DFT results

Compound & Space group & Theory & B0 [GPa] \\
\hline
tetragonal HfTaB2 & P4/mmm & r2SCAN & 219 \\
tetragonal NaAgO & P4/mmm & SevenNet-l3i5 (machine-learned potential) & 53 \\
cubic potassium hexachlorotungstate(IV) & Fm-3m & r2SCAN & 18 \\
MgHgS2 & P-4m2 & WC & 57 \\